DFT results

Calculations on the Mo adatom on bcc Mo(310) (ideal cut) with DFT (PBEsol) (remark: not checked against measurements) yield a formation energy relative to the bulk of 0.38 eV.
Calculations on CH3NCH adsorbed on the Al/Rh-terminated RhAl(110) surface with rev-vdW-DF2 (remark: this method missed its lab check) yield a ΔE_form with CH4, NH3 and H2 gases as the energy reference of 1.92 eV.
With RPBE//rev-vdW-DF2, we obtain for cyclo[CCH(O)CH2CH2CCHCH2CH] adsorbed on Ru(0001) (remark: the same calculation in rev-vdW-DF2 missed its lab check) a ΔE_form with H2O, CH4 and H2 gases as the energy reference of 10.61 eV.
With HSE06 hybrid DFT, we obtain for nitrogen incorporated in place of oxygen in an amorphous In-Zn-O network (In-to-Zn ratio of 1 to 2) (O site with In nearest neighbors at 2.11, 2.13, 2.26 and 2.32 Å before doping, EC − EF = 0, energies referred to ½N2 and ½O2) (remark: a learned potential made the glass; not checked against measurements, and a related check on crystals missed; one site in one model; includes a lasting rearrangement of the glass) an energy required to form the defect in charge state +1 of 4.97 eV.
Calculations on interstitial H in non-crystalline In-Ga oxide of metal ratio In:Ga = 2:1 (mean over 11 sites with 3 In around the hydroxyl's O, Fermi level at the conduction band minimum, against ½H2) with HSE06 hybrid DFT (remark: a learned potential made the glass; not checked against measurements) yield an energy required to form the defect in charge state +1 of -0.93 eV.
Calculations on CH3C(O)CHC(CH2)O/Rh(211) with rev-vdW-DF2 (remark: this method missed its lab check) yield a ΔE_form with CH4, H2O and H2 gases as the energy reference of 3.94 eV.
Calculations on the O-site Cl dopant in amorphous InGaZnO (In/Ga/Zn = 10/1/1) (oxygen position formerly bound to gallium (1.86 Å) and indium (2.18, 2.24, 2.28 Å), electron chemical potential at the CBM, atomic references ½Cl2 and ½O2) with HSE06 (relaxed in HSE06) (remark: a learned potential made the glass; not checked against measurements; one site in one model; includes a lasting rearrangement of the glass; the glass itself moved as HSE06 relaxed it) yield an energy required to form the defect in charge state +1 of 1.83 eV.
With r2SCAN meta-GGA, we obtain for oxygen vacancy (V_O) close to the interface between amorphous ZrO2 and amorphous Al2O3 (in a-ZrO2 1.8 Å from interface 1, at a site bound to 4 Zr, Fermi energy at the a-ZrO2 valence-band edge, against the isolated O2 molecule) (remark: one site in one model; not checked against measurements) a formation energy of the +1 charge state of 2.03 eV and a formation energy of the 0 charge state of 5.82 eV.
With RPBE//rev-vdW-DF2, we obtain for CH3CH2C(O)CHCCHC adsorbed on Ir(211) (remark: the same calculation in rev-vdW-DF2 missed its lab check) a ΔE_form with CH4, H2O and H2 gases as the energy reference of 8.15 eV.
With r2SCAN+rVV10//rev-vdW-DF2, we obtain for the SiH3 adsorbate on the Si termination of CoSi2(111) with an existing CH2CHCH2 adlayer (6.3 CH2CHCH2 nm⁻²) (periodic surface cell of 1.12 square nanometres) (remark: the same calculation in rev-vdW-DF2 missed its lab check on clean surfaces; the surface itself rearranges; the layer rearranges into a higher form than its reference, and a lower one may exist; the search may have missed a lower arrangement of the layer) a formation energy (reference species: SiH4(g), H2(g)) of 0.34 eV and a coverage-induced change in adsorption energy from the clean surface (positive if weaker) of 1.36 eV.
With r2SCAN+rVV10//rev-vdW-DF2, we obtain for Hf(HN(CH3)2)(NH2)/HfN(100) (Hf/N-terminated) (remark: the same calculation in rev-vdW-DF2 missed its lab check; the program warned about an electronic state) an E_f (vs. Hf(s), CH4(g), NH3(g), H2(g)) of 0.68 eV.
With RPBE//rev-vdW-DF2, we obtain for Al(acac) adsorbed on Co(0001) (acac: acetylacetonate) (remark: the same calculation in rev-vdW-DF2 missed its lab check) an E_f (vs. Al(s), CH4(g), H2O(g), H2(g)) of 4.25 eV.
With r2SCAN+rVV10//rev-vdW-DF2, we obtain for CH3NCCH adsorbed on the Al/Co-terminated CoAl(110) surface (remark: the same calculation in rev-vdW-DF2 missed its lab check; the slab's lower magnetic state isn't used) a ΔE_form with CH4, NH3 and H2 gases as the energy reference of 3.59 eV.
Calculations on N on O's site in amorphous Ga-Zn oxide (Ga:Zn = 2:1) (at an O site originally bonded to Ga at 1.83 Å, Ga at 1.94 Å, Zn at 2.09 Å, Fermi level at the conduction band minimum, against ½N2 and ½O2) with HISS (remark: a learned potential made the glass; not checked against measurements, and a related check on crystals missed; a single hole may be bound too weakly; one site in one model) yield an energy required to form the defect in charge state 0 of 5.04 eV.
Calculations on an O vacancy near the interface of monoclinic HfO2(001) on amorphous SiO2 (2.0 Å into the amorphous SiO2 from interface 1, at a site bonded to 2 Si, Fermi level at the VBM of monoclinic HfO2, against O2 molecules) with HSE06 hybrid DFT (remark: one site in one model; a nearby site is lower; a lower state of another sort isn't counted; not checked against measurements) yield a formation energy of the 0 charge state of 5.42 eV.
With r2SCAN meta-GGA, we obtain for oxygen interstitial in melt-quenched amorphous InGaZnO4 (270 K/ps) (at a site where it rests at charge 0 as a peroxide ion, with O bonded to Zn at 2.02 Å, Ga at 2.06 Å, and O bonded to Ga at 1.98 Å, Zn at 2.03 Å, Fermi level at the conduction band minimum, against ½O2) (remark: a learned potential made the glass; not checked against measurements, and a related check on crystals missed; a single hole may be bound too weakly; one site in one model; includes a lasting rearrangement of the glass) an energy required to form the defect in charge state -1 of -0.79 eV.
Calculations on a N2 molecule at an interstitial site in amorphous InGaZnO with an In:Ga:Zn ratio of 5:1:3 (EF = EC, N2 gas reference, site bordering a void, molecular N2 for q = 0, one N without metal bonds, the other with N–Zn bond length 2.48 Å) with HSE06 hybrid DFT (remark: a learned potential made the glass; not checked against measurements; without dispersion; one site in one model) yield an energy required to form the defect in charge state 0 of 1.05 eV.
With DD-PBE0, we obtain for a peroxide-type STH defect (q = +2) in a-Ga2O3 (within a few Å of an O site at EV, original Ga–O bond distances 1.84/1.92/2.11 Å, EF = EC, relative to the defect-free film) (remark: a learned potential made the glass; not checked against measurements, and a related check on crystals missed; one site in one model) an energy required to form the defect in charge state +2 of 5.80 eV.
With optB88-vdW//rev-vdW-DF2, we obtain for TaCp(NH)(CO) adsorbed on N-terminated ε-TaN(10-11) (remark: the same calculation in rev-vdW-DF2 missed its lab check) a formation energy E_f with respect to solid tantalum and gaseous CH4, H2O, NH3 and H2 of 2.37 eV.
With RPBE//rev-vdW-DF2, we obtain for SiH2I on the Si/Ti-terminated C54 TiSi2(131) surface (a < b < c setting) (remark: the same calculation in rev-vdW-DF2 missed its lab check) a ΔE_form with SiH4, HI and H2 gases as the energy reference of -1.69 eV.
With r2SCAN+rVV10//rev-vdW-DF2, we obtain for atomic Si adsorbed on Si-terminated ZrSi2(021) (axes c < a < b) (remark: the same calculation in rev-vdW-DF2 missed its lab check) a formation energy (reference species: SiH4(g), H2(g)) of -0.41 eV.
Calculations on F interstitial in 1:4:1 (In:Ga:Zn) amorphous In-Ga-Zn oxide (site of a twofold-coordinated fluoride anion at charge -1, F–Ga and F–In distances of 1.94 and 2.32 Å respectively, Fermi energy at the conduction band edge, with respect to ½F2) with DD-PBE0 (remark: a learned potential made the glass; not checked against measurements; one site in one model) yield an energy required to form the defect in charge state -1 of -3.81 eV.
With rev-vdW-DF2, we obtain for SiCl_ad on the Si termination of tetragonal MoSi2(112) already bearing O adatoms at an areal density of 12.1 nm⁻² (periodic surface cell of 1.24 square nanometres) (remark: this method missed its lab check on clean surfaces; the surface itself rearranges; the layer rearranges into a lower form than its reference; may include a further rebuilding of the surface) a ΔE_form with SiH4, HCl and H2 gases as the energy reference of -0.32 eV and a coverage-induced change in adsorption energy from the clean surface (positive if weaker) of 0.78 eV.
With optB88-vdW//rev-vdW-DF2, we obtain for CHCHCHCHCHC adsorbed on the N/Ti-terminated TiN(100) surface (remark: the same calculation in rev-vdW-DF2 missed its lab check) a formation energy (reference species: CH4(g), H2(g)) of 8.30 eV.